With r2SCAN and r2SCAN+rVV10, we obtain for CaAgSb (P63mc) an electronic permittivity of 13.7, an ionic permittivity of 6.16, a refractive index of 3.70, a birefringence of 0.022, a reflectance below the gap of 0.330 and an electronic polarisability of 14.2 Å³ per formula unit.
Calculations on Ca2GeTe3 (Immm) with r2SCAN and r2SCAN+rVV10 (remark: has imaginary modes) yield an electronic permittivity of 11.6, a refractive index of 3.41, a birefringence of 1.029, a reflectance below the gap of 0.299, an electronic polarisability of 33.9 Å³ per formula unit and a highest polar longitudinal frequency of 216 cm-1.